Simulation summary

formula	symmetry	system	functional	remark	result
bare W(110)	-	surface W atom (bonded to 10 W, and to Si of the adsorbate; 0.1 Å above the adsorbate-free surface's top heavy atom) beside reacted SiH2I2 (split into SiH2 (on W) and 2 × I (on W)), coverage 0.88 per nm²	r2SCAN on r2SCAN+rVV10 geometries	other products may be lower	Bader charge on W in the ground state 0.08 e; Bader charge on W in the core-hole state, including the charge of the hole -0.53 e
clean α-Al₂O₃(0001) surface	-	W atom (in F4W; bonded to 4 F, and to 3 O of the surface) of reacted WF6 (split into F4W (on Al and O) and 2 × F (on Al)), coverage 0.73 per nm²	r2SCAN on r2SCAN+rVV10 geometries	other products may be lower; less sure, as electrons probably drifted into a level that the hole pulls down	Bader charge on W in the core-hole state, including the charge of the hole 3.01 e; extra electrons in the adsorbate's Bader volumes with the core hole relative to the ground state (overestimate of charge transfer) 0.77
dried amorphous SiO2, with strained, exposed Si and 1.4 free OH per nm²	-	W atom (in F5W; bonded to 5 F, and to O of the surface) of reacted WF6 (split into F5W (on O) and F (on Si)), coverage 0.69 per nm²	r2SCAN on r2SCAN+rVV10 geometries	one small patch, and a learned potential made the glass; the surface is metastable, as it has a lower form; other products may be lower	Bader charge on W in the ground state 3.37 e
2H-WSe2	P63/mmc	vacancy of Se next to a vacancy of W, 2H polytype, at the measured lattice, charge 0, atom: W with 5 Se at 2.41 to 2.59 Å and 1 W at 2.90 Å, 2.4 Å from the defect	DFT-r2SCAN	-	ground-state Bader charge of W 1.02 e; shift in the QTAIM atomic charge of W from its value in the defect-free crystal -0.06 e
monoclinic HfO2(010) between W(110) electrodes	-	W atom (bonded to 10 W at 2.58 to 3.17 Å and 1 Hf at 2.92 Å; in the electrode's outer plane) in a stack	DFT-r2SCAN	one small model of the interface	Bader charge on W in the ground state -0.33 e
bare Ru(0001) surface	-	W atom (in C10H24N3W; bonded to 3 N, and to Ru of the surface) of reacted W(NtBu)2(NMe2)2 (split into C10H24N3W (on Ru) and C2H6N (on Ru)), coverage 0.63 per nm²	r2SCAN on r2SCAN+rVV10 geometries	other products may be lower	Bader charge on W in the ground state 1.86 e; Bader charge on W in the core-hole state, including the charge of the hole 1.44 e; extra electrons in the adsorbate's Bader volumes with the core hole relative to the ground state (overestimate of charge transfer) 1.10
cubic Al₃Sc	Pm3̄m, No. 221	tungsten substitutional on aluminum	DFT-r2SCAN	-	W Bader charge -2.11 e; μ(W) 0.0 Bohr magnetons; defect relaxation volume 2.4 Å3; nearest W–Al separation 2.79 angstrom; nearest W–Sc separation 2.92 angstrom
one W atom on free-standing graphene with a divacancy whose 4 rim atoms are replaced by O	-	where it lands	r2SCAN+rVV10	-	net Bader charge of W 1.48 e; W magnetic moment (Hirshfeld) 2.28 Bohr magnetons; total magnetic moment 4 Bohr magnetons; minimum W–O separation 1.93 angstrom; minimum W–C separation 1.98 angstrom
gaseous bis(cyclopentadienyl)dihydridotungsten (WCp2H2)	-	W atom (bonded to 2 H and 10 C), isolated molecule	r2SCAN on r2SCAN+rVV10 geometries	-	Bader charge on W in the ground state 1.50 e; Bader charge on W in the core-hole state, including the charge of the hole 1.17 e
isolated W atom on defective free-standing ML 1H-TaS₂ (one V_S, upper S sublayer)	-	where it lands from above	rev-vdW-DF2	-	net Bader charge of W 0.28 e; W magnetic moment (Hirshfeld) 0.00 Bohr magnetons; total magnetic moment 0 Bohr magnetons; minimum W–S separation 2.43 angstrom; minimum W–Ta separation 2.57 angstrom